Computed values

We ran PBEsol on Sr4ZnCdP2As2 [Pm] and found that its shear sound speed (polycrystalline) is 1.933 km s⁻¹ and its elastic-constant Debye temperature TD is 212.3 K.
We ran PBEsol on BaSrAlTaO6 [#216] and found that its shear sound speed (polycrystalline) is 3.911 km s⁻¹ and its elastic-constant Debye temperature TD is 561.9 K.
When MgMnCo4Au2N2 [#139] is calculated with PBEsol, the shear sound speed (polycrystalline) is 2.846 km s⁻¹ and the elastic-constant Debye temperature TD is 421.5 K.
When Ag2GaBTeSe3 [#1] is calculated with PET-OMAD-S+D3(BJ) (machine-learned potential), the shear sound speed (polycrystalline) is 1.817 km s⁻¹ and the elastic-constant Debye temperature TD is 218.5 K.